First-principles data

tetragonal AgBaO6SbSr (I-4); LAK (remark: doubtful: the cell and its end members may not have kept one structure); mixing energy relative to Ba2AgSbO6 and Sr2AgSbO6 in the I4/m structure: 5.398 meV per atom